First-principles data

| Compound | Symmetry | System | Method | Remark | Result |
|---|---|---|---|---|---|
| monoclinic HfO2 | P21/c | S on O's site next to interstitial Cu, in its lowest form at each charge | HSE06 hybrid DFT | the supercell may bias an open shell's anisotropy; not checked against measurements | change in formation energy at a hydrostatic volume change of -1.5% (charge +2, Fermi level at the valence band top) 216 meV; change in formation energy at a hydrostatic volume change of +1.5% (charge +2, Fermi level at the valence band top) -265 meV; change in formation energy at -2% biaxial strain in the (001) plane (charge +2, Fermi level at the valence band top) 646 meV; change in formation energy at +2% biaxial strain in the (001) plane (charge +2, Fermi level at the valence band top) -690 meV; change in formation energy at -1% strain under uniaxial stress along [100] (charge +2, Fermi level at the valence band top) 38 meV; change in formation energy at +1% strain under uniaxial stress along [100] (charge +2, Fermi level at the valence band top) -54 meV |
| hexagonal tantalum nitride TaN | No. 187 | potassium replacing tantalum (KTa) | r2SCAN meta-GGA | a structure wasn't relaxed in its final electronic state | Bader charge of K 0.55 e; magnetic moment of K 0.06 μB; relaxation volume 6.4 Å³; shortest K-N distance 2.39 Å; shortest K-Ta distance 2.87 Å |
| Al | Fm-3m | randomly placed Co atoms on Al sites, 12.0 per 100 lattice sites, begun with parallel moments | DFT (PBEsol) | - | root-mean-square displacement of the atoms from their lattice sites 0.18 Å; largest principal strain against the perfect crystal at equal volume (in any cell, uncertain by up to 2 points) 0.7 % |
| β-Si3N4(0001) with 6.0 NH2 and 6.0 NH per nm² | - | etch step (*N)2(*NH)SiH + HF(g) + H2O(g) → (*N)2(*NH)SiF + H2(g) + H2O(g) (HF replacing H, with H2O as the proton's relay), 1.50 nm² cell | HSE06-D3(BJ)//r²SCAN+rVV10 with a CCSD(T) cluster correction | not checked against measurements | co-adsorption energy of both molecules before reaction (negative if bound) -1.30 eV |
| gaseous SeCl(NMe2) | - | name: chloro(dimethylamido)selenium | binary-encounter-Bethe (BEB) theory on G0W0 levels//ωB97X-D3(BJ) | not checked against measurements | electron energy at the peak of the ionization cross section 68 eV |
| amorphous InGaO_x (In/Ga = 1/2) | - | Ga atom (bonded to 5 O; 3.00 Å from the defect) at interstitial H (charge -1; as H on metal; nearest metals Ga at 1.8 Å, In at 2.0 Å, In at 2.1 Å, Ga at 3.0 Å and Ga at 3.6 Å) | LAK on r²SCAN geometries | such values missed their lab check; a learned potential made the glass; usually not the lowest form at this charge | quadrupole coupling C_Q of ⁷¹Ga -10.0 MHz |
| cubic V | No. 229 | tensile axis ∥ [100], all other σij = 0 | RPBE | the same calculation in r2SCAN missed its lab check; in r2SCAN an instability sets in before the peak | ideal tensile strength (first peak of the true stress) 16.2 GPa |
| reactant complex of the gas-phase oxidative addition MoCp(CO)(NO) + HBr → MoHCpBr(CO)(NO) | - | multiplicity: singlet | ωB97X-D3(BJ) | - | total Hirshfeld charge on the first reactant's atoms -0.19 e |
| Ge(111) with a single hydrogen atom chemisorbed on each first-layer germanium atom | - | etch step (*Ge)GeH2(OH) → *GeH + GeH(OH)(g) (GeH(OH) leaving), in-plane cell area of 1.25 nm² | transition-state theory on rev-vdW-DF2//r²SCAN+rVV10 | r2SCAN+rVV10 missed its lab check on barriers | log10 of the rate constant of crossing the barrier in s⁻¹ (25 °C) -9.7; log10 of the rate constant of crossing the barrier in s⁻¹ (250 °C) 0.6; log10 of the rate constant of crossing the barrier in s⁻¹ (600 °C) 6.1 |
| baddeleyite (ZrO₂) | - | arsenic replacing zirconium (AsZr), q = -1 | HSE06 (partly with r²SCAN force constants) + T-matrix | not checked against measurements; the defect's scattering is probably a little low; a charged defect's resonance can depend on the cell's size; the host's anharmonic force constants fit less well than usual | lowest resonant phonon-scattering frequency (sharp or broad, from the scattering phase shifts) 8.4 THz |
| rutile TiO₂ | - | osmium replacing titanium (OsTi), charge +3, spin 1/2, about D2h symmetry, nucleus: Ti with 6 O at 1.85 to 2.07 Å, 3.07 Å from the atom with the most spin, mean of 2 alike | DD-PBE0 on HSE06 geometries | hardly checked against measurements for such a metal | isotropic ⁴⁷Ti hyperfine coupling a -12.7 MHz; axial ⁴⁷Ti hyperfine coupling b (A∥ = a + 2b) -1.69 MHz |
| luzonite-type Ga₃AlAs₄ | - | cobalt replacing gallium (CoGa), alloy with ordered site occupancies | r2SCAN meta-GGA | this charge state isn't settled | distance from the Co atom to its nearest neighbour, As (charge 0) 2.35 Å; displacement of the Co atom from the lattice site (charge 0) 0.00 Å |
| CH₃OH* → CH₂OH* + H* on Ir(211) at an hfac precoverage of 1.6 nm⁻² | - | 1.82 nm² cell, hfac: hexafluoroacetylacetonate | r²SCAN+rVV10//rev-vdW-DF2 | the same calculation in rev-vdW-DF2 missed its lab check on clean surfaces' barriers | activation barrier from the adsorbed reactant 0.51 eV; reverse activation barrier from the separately adsorbed products 1.11 eV |
| amorphous InZnO_x (In/Zn = 1/3) | - | O atom (neighbours Zn at 1.95 Å (which has 4 O), Zn at 2.03 Å (5 O), Zn at 2.11 Å (4 O), In at 2.19 Å (5 O); 1.75 Å from the defect) at an O vacancy (charge +2; the missing O was bonded to 1 In and 2 Zn; nearest metals Zn at 2.2 Å, In at 2.2 Å, Zn at 2.2 Å, Zn at 2.5 Å and Zn at 2.8 Å), spectral broadening 1 eV, measured ZnO peak used as the energy calibration standard | LAK with a full core hole on r²SCAN geometries | such values missed their lab check; a learned potential made the glass | onset of the O K-edge absorption (where the cross-section reaches 0.25 Mb) 531.52 eV; centroid of the O K-edge absorption (over 528 to 548 eV) 538.34 eV; peak energy of the O K-edge absorption (1st of 4 peaks) 533.2 eV; peak energy of the O K-edge absorption (2nd of 4 peaks) 535.9 eV; peak energy of the O K-edge absorption (3rd of 4 peaks) 537.2 eV; peak energy of the O K-edge absorption (4th of 4 peaks) 539.4 eV |
| α-cristobalite SiO2(101) with 4.9 single silanols per nm² | - | band of the O-H stretch of OH bonded to Si (one mode per cell) at the reacting site after the step O-HfCl3* + H2O2 → O-HfCl2(OOH)* + HCl (earlier: HfCl4 binds at O-H and loses Cl as HCl), 1.6 nm² cell | DFT (PBEsol) | not checked against measurements; the product may have lower forms; rough, from few k-points | infrared intensity (per cell, summed over both in-plane directions) 420 km/mol |
| otherwise H-covered Si(110) | - | gain peak (mostly the Si-H stretch of SiH bonded to three Si) in the infrared difference spectrum (after less before, reacting groups only, field normal to the surface, 20 cm-1 line width) of the step Si2H6(g) → SiH3* + SiH3* (at two bonded surface atoms (bare Ge and bare Ge)), 1.3 nm² cell | r²SCAN+rVV10 | not checked against measurements; the product may have lower forms | infrared intensity gained (per cell, as that of one line of the same height) 14 km/mol |
| clean (100) surface of MgO | - | F atom (in FN; bonded to N, and to Mg of the surface) of reacted NF3 (split into FN (on Mg and O) and 2 × F (on Mg)), 0.71 nm⁻² coverage | r²SCAN ΔSCF on r²SCAN+rVV10 geometries | its lab check passed, but had no case like this; other products may be lower; less sure, as electrons probably drifted into a level that the hole pulls down | core-level F 1s binding energy (from the vacuum level of the adsorbate-free surface, calibrated to one measured line) 689.48 eV |
| alpha-Al2O3 | R-3c | Hf on Al's site next to interstitial O, charge -1, atom: Hf with 7 O at 1.98 to 2.23 Å, part of the defect | PBEsol ΔSCF on r²SCAN geometries | such values missed their lab check, which had only other elements; the frozen core may make Hf's shifts 10 to 20% too large | core-level Hf 4f binding-energy shift (relative to Hf on Al's site at charge +1) -1.66 eV |
| lone Mg ad-atom directly on TiC(100), with no layer in between | - | - | r²SCAN+rVV10 | - | distance to the nearest C atom (at its lowest site) 2.14 Å; height above the clean surface's outermost atom (at its lowest site) 2.23 Å; Bader charge (at its lowest site) 0.84 e; magnitude of its Hirshfeld spin moment (at its lowest site) 0.71 μB |
| bare W(110) | - | C atom (in C4H12N2Ti; bonded to 3 H and N; one of 4 alike) of the adsorbed product of the step Ti(NMe2)3* → Ti(NMe2)2* + NMe2* (earlier: Ti(NMe2)4 dissociates at its bond to NMe2), coverage 0.88 per nm² | PBEsol ΔSCF on r²SCAN+rVV10 geometries | not checked against measurements; the product may have lower forms | core-level C 1s binding-energy shift (relative to C bonded to 3 H and N in gaseous Ti(NMe2)4, a mean over 8 such atoms, after adding the adsorbate-free surface's work function) -0.46 eV |
| reaction Ru(EtCp)(dmpd)* → Ru(cyclo[C(CHCH3)CHCHCHCH])(dmpd)* + H* on Ru(0001) precovered with 7.5 CO per nm² | - | 1.59 nm² cell, dmpd: 2,4-dimethylpentadienyl | optB88-vdW//rev-vdW-DF2 | the same calculation in rev-vdW-DF2 missed its lab check on clean surfaces' barriers; any barrier to entering the layer is left out | energy of the transition state relative to the gas-phase reactant -1.28 eV |
| (NH₂ + H)/GaN(101̄0) (one Ga-NH₂ bond per top Ga, one N-H bond per top N) | - | C atom (in C2H3O2, which has no bond to the surface; bonded to 2 O and C) of reacted acetic acid (split into C2H3O2 (with no bond to the surface) and H (on N)), 1.01 nm⁻² coverage | HSE06 ΔSCF on r²SCAN+rVV10 geometries | not checked against measurements; other products may be lower | core-level C 1s binding-energy shift (relative to C bonded to 2 O and C in gaseous AcOH) -3.18 eV |
| ZnO (wurtzite), Be content 8.33% of cation sites | - | (0001) film, biaxial strain ε = 0%, one Zn₄₄Be₄O₄₈ quasirandom cell, lowest-lying unconstrained +P to −P path found, 48 f.u. | r²SCAN+rVV10 | not checked against measurements | switching barrier 63.9 meV per formula unit |
| Sn-doped antipolar orthorhombic Pbca HfO₂ with 6.25% of the cation sites occupied by Sn | - | lattice-matched to the polar phase's (111) plane under -2% biaxial strain, own minimum-energy orientation, cation disorder from a single Hf₃₀Sn₂O₆₄ SQS | HSE06 on r²SCAN+rVV10 geometries | not checked against measurements | highest filled level relative to the polar Pca21 film's (aligned at the anions) -0.13 eV; lowest empty level relative to the polar Pca21 film's (aligned at the anions) -0.06 eV |